First-principles data

Compound  Space group  Theory  Result
YAl2BN4  P3m1  rev-vdW-DF2  density 4.738 g/cm³; mean distance to the nearest neighbour 2.042 Å; lattice constant a 2.914 Å; lattice constant c 9.997 Å; mean distance from the Y site to its 3 nearest neighbours 2.340 Å
GaGeN2  P6_3/mmc  PBEsol  density 5.995 g/cm³; mean distance to the nearest neighbour 1.856 Å; lattice constant a 3.114 Å; lattice constant c 11.24 Å; mean distance from the Ge site to its 2 nearest neighbours 1.785 Å
HfPbCSn  P3m1  PBEsol  density 10.16 g/cm³; mean distance to the nearest neighbour 2.442 Å; lattice constant a 3.406 Å; lattice constant c 16.80 Å; mean distance from the Hf site to its 4 nearest neighbours 3.078 Å
RuVO4  Cmmm  PBEsol  density 6.044 g/cm³; mean distance to the nearest neighbour 1.901 Å; lattice constant a 6.519 Å; lattice constant b 6.620 Å; lattice constant c 2.750 Å; mean distance from the Ru site to its 6 nearest neighbours 1.972 Å